Computed values

crystal, space group, system, functional, result
Mn3WP2As2, Pm, (001) in-plane biaxial strain of +3.6%, DFT-PBEsol, longest distance from As to its first shell of neighbours 2.868 Å; strain normal to the (001) plane -2.935 %
NbMo3As4, Pm, +1% biaxial strain in the (001) plane, DFT-PBEsol, longest distance from As to its first shell of neighbours 3.026 Å; strain normal to the (001) plane -0.976 %
InGaAl8As10, Cm, (100) in-plane biaxial strain of +1%, DFT-PBE, longest distance from As to its first shell of neighbours 2.654 Å; strain normal to the (100) plane -0.557 %
AlB5As6, Pm, (100) in-plane biaxial strain of +1%, rev-vdW-DF2, longest distance from As to its first shell of neighbours 2.395 Å; strain normal to the (100) plane -0.387 %
Ga4As3Bi, Pmm2, at 6 GPa, DFT-PBEsol, longest distance from As to its first shell of neighbours 2.420 Å; change in volume -7.908 %
NbWAsP3, Cm, (001) in-plane biaxial strain of +2.4%, DFT-PBEsol, longest distance from As to its first shell of neighbours 2.913 Å; strain normal to the (001) plane -2.072 %
Al2Ga2P2AsSb, Cm, -1.5% biaxial strain in the (100) plane, DFT-PBEsol, longest distance from As to its first shell of neighbours 2.473 Å; strain normal to the (100) plane 0.782 %
Li3AsO4, Pmn21, -, DFT-PBEsol, longest distance from As to its first shell of neighbours 1.725 Å
anduoite (RuAs2), -, -, DFT-PBEsol, longest distance from As to its first shell of neighbours 2.494 Å
InGaAsBi, Pmm2, (100) in-plane biaxial strain of -1.2%, DFT-PBE, longest distance from As to its first shell of neighbours 2.689 Å; strain normal to the (100) plane 0.971 %
AlGaAsP, Pmm2, (010) in-plane biaxial strain of +1.2%, DFT-r2SCAN, longest distance from As to its first shell of neighbours 2.461 Å; strain normal to the (010) plane -0.619 %
InAlAsSb, Pm, +1.5% uniaxial strain along [100], DFT-r2SCAN, longest distance from As to its first shell of neighbours 2.723 Å
Pd2As, Cmc21, -, DFT-r2SCAN, longest distance from As to its first shell of neighbours 2.928 Å
In4Al2As5Sb, Cm, +1% biaxial strain in the (100) plane, DFT-r2SCAN, longest distance from As to its first shell of neighbours 2.679 Å; strain normal to the (100) plane -0.624 %
Ga6As3PSb2, P1, (001) in-plane biaxial strain of +1.5%, DFT-PBEsol, longest distance from As to its first shell of neighbours 2.511 Å; strain normal to the (001) plane -0.691 %
Ga2AlAs3, Imm2, -, DFT-PBEsol, longest distance from As to its first shell of neighbours 2.466 Å
Al2PAs, Cm, under 6 GPa pressure, DFT-PBEsol, longest distance from As to its first shell of neighbours 2.404 Å; change in volume -6.372 %
Al4PAs3, Cm, (001) in-plane biaxial strain of -1.5%, DFT-PBEsol, longest distance from As to its first shell of neighbours 2.450 Å; strain normal to the (001) plane 1.248 %
TiWAs2, Imm2, +0.5% biaxial strain in the (010) plane, DFT-PBEsol, longest distance from As to its first shell of neighbours 2.581 Å; strain normal to the (010) plane -0.534 %
Ga2AlAsSb2, Imm2, -, DFT-PBE, longest distance from As to its first shell of neighbours 2.558 Å
Zn2AsBr, P2, (001) in-plane biaxial strain of +0.8%, PBE+D3(BJ), longest distance from As to its first shell of neighbours 2.537 Å; strain normal to the (001) plane -0.469 %
In2GaAs2Sb, Cm, (100) in-plane biaxial strain of -0.8%, DFT-r2SCAN, longest distance from As to its first shell of neighbours 2.649 Å; strain normal to the (100) plane 0.508 %
ZrAs2, Pnma, (100) in-plane biaxial strain of +4.5%, DFT-PBE, longest distance from As to its first shell of neighbours 3.160 Å; strain normal to the (100) plane -3.084 %